disilicon carbide (Si2C) (space group P3m1), at 2 GPa by MACE-MPA-0 (machine-learned potential) → V/N 12.6 Å^3/atom
ordered Si0.25Ge0.75 (space group P-4m2) by hybrid DFT (HSE06) → computed band gap Eg 0.94 eV
ordered Hf0.5Ti0.5O2 (space group R-3m), at 15 GPa by DFT-PBEsol → hole conductivity effective mass (directional harmonic mean) 0.641 m₀
MgCdZn2Se4 (space group Cm) by DFT-PBEsol (remark: without LO-TO splitting) → highest-frequency Γ mode without LO–TO splitting 304 cm^-1